DFT results

ωB97M-V//ωB97X-D3(BJ) gives gaseous IF7 (name: iodine heptafluoride) (remark: not checked against measurements) a first vertical ionization energy of 14.23 eV and an adiabatic ionization energy (AIE) with the cation as a loose complex of fragments of 11.89 eV.